{"compound": "3C-SiC (F-43m) with Bi on 0.926% of the C sites (4.5×10²⁰ cm⁻³)", "system": "periodic array of neutral dopants, at the undoped r2SCAN lattice, no spin-orbit coupling", "method": "r2SCAN", "remark": "not checked against measurements", "height of the Fermi level above the conduction band bottom for rigid-band doping of the pure crystal to the same free-electron density [eV]": 0.305, "density of states at the Fermi energy for a rigid-band model of the pristine host with equal electron density [per eV per cm³]": 2.3e+21}
{"compound": "H at the coincidence interface of Ir(111) with O-terminated α-quartz SiO2(0001)", "system": "one solute atom per 0.83 nm², matched at 13:4 surface cells, rotated by 13.9°, SiO2 strained by -0.4% and -0.4%", "method": "PBEsol", "remark": "not checked against measurements; an idealized interface, with no sites tried inside the SiO2; the partner has distorted", "segregation energy at the most stable site, relative to an interstitial site in bulk Ir (negative = favorable segregation) [eV]": -2.14}
{"compound": "unsupported 8-cation-layer Hf0.5Zr0.5O2 (-101) slab cleaved from the monoclinic P21/c phase", "system": "Hf and Zr on alternating planes, each surface covered with 4 H2O per 35 Å² cell", "method": "PBEsol on r²SCAN+rVV10 geometries", "remark": "not checked against measurements", "relative energy (references: bulk monoclinic P21/c and free H2O, 0 K) [meV per cation]": -193.8}
{"compound": "thermal ALD of CoAl on Al/Co-terminated CoAl(110) from Co(acac)3, then AlH(CH3)2", "system": "doses: 10 Pa for 2 s then 100 Pa for 10 s, with 5 s purges, acac: acetylacetonate", "method": "a mean-field microkinetic model on RPBE//rev-vdW-DF2 (worse than guessing on published processes)", "remark": "this model missed its lab check; the model has no sink for the precursor's carbon, so any that stays limits growth; no growth of CoAl, with solid C favoured; that may be false, as this functional puts deposition too far uphill", "net number of Al atoms deposited per unit area per cycle at 100 °C [atoms/nm²]": 0.00, "net number of Co atoms deposited per unit area per cycle at 100 °C [atoms/nm²]": 0.00, "net number of Al atoms deposited per unit area per cycle at 200 °C [atoms/nm²]": 0.00, "net number of Co atoms deposited per unit area per cycle at 200 °C [atoms/nm²]": 0.00}
{"compound": "scission of CH3Cl* into CH3* and Cl* on the (011) face of PtSi terminated by Si (axes b < a < c)", "method": "harmonic transition-state theory on r²SCAN+rVV10//rev-vdW-DF2", "remark": "the same calculation in rev-vdW-DF2 missed its lab check on barriers", "log10 k_fwd (s⁻¹) at 200 °C": 8.5, "log10 k_fwd (s⁻¹) at 300 °C": 9.2, "log10 k_fwd (s⁻¹) at 400 °C": 9.7, "log10 of the reverse rate constant in s⁻¹ at 300 °C, per site at unit coverages": -16.1, "log10 of the reactive sticking coefficient at 300 °C": -2.0}
{"compound": "isolated Al⁰–Pd⁰ atom pair", "system": "lowest-energy electronic solution found, classical scattering integral over the repulsive part of the pair potential, energy as ECM", "method": "scalar-relativistic CCSD(T)", "remark": "not checked against measurements", "diffusion cross-section Q⁽¹⁾ at E = 100 eV [Å²]": 3.59, "diffusion cross-section Q⁽¹⁾ at E = 300 eV [Å²]": 2.21, "diffusion cross-section Q⁽¹⁾ at E = 1000 eV [Å²]": 1.10, "diffusion cross-section Q⁽¹⁾ at E = 3000 eV [Å²]": 0.529}
{"compound": "two-dimensional GeS monolayer with the SnS-type lattice", "system": "in a form with the polar displacement turned along the zigzag axis, on the polar form's lattice", "method": "LDA", "remark": "not checked against measurements", "energy difference ΔE relative to the polar phase [meV per 4-atom cell]": 73.29}
{"compound": "bare β-Ga2O3(010)", "system": "reaction Ga* + SiCl4(g) → [1 Si in Ga's place, with 1 Cl adsorbed]* + GaCl3(g) at a top Ga atom (originally bonded to 3 O), 1.37 nm² cell", "method": "r²SCAN+rVV10", "remark": "not checked against measurements; the surface is metastable, as it has a lower form", "ΔE_conv [eV]": -3.12}